DFT results

## K2CAs2 (space group I4/mmm)
DFT-r2SCAN results
remark: doubtful: it relaxed to a cell whose proportions differ from the given one's by over 8%
V/N: 38.0 Å³/atom